Calculations on a C atom (bonded to H and 2 N; C-N 1.31 to 1.37 Å) of intact adsorbed 1,2,4-triazole on dried amorphous SiO2, with strained, exposed Si and 1.4 free OH per nm² (coverage 0.69 per nm²) with HSE06 ΔSCF on r²SCAN+rVV10 geometries (remark: its lab check passed, but had no case like this; one small patch, and a learned potential made the glass; the surface is metastable, as it has a lower form) yield a core-level C 1s binding energy (from the vacuum level of the adsorbate-free surface, calibrated to one measured line) of 293.89 eV.